Calculated properties

crystal  symmetry  method  theoretical bandgap energy [eV]
AgCN4H4  P-1  r²SCAN+rVV10  3.1
Sr₂CuSbP  Cmc2₁, #36  r²SCAN+rVV10  0.0
KZrF₅·H₂O  P2₁/c, #14  r²SCAN  6.8
SrZr₆O₂F₂₂  P6₃mc, #186  HSE  6.8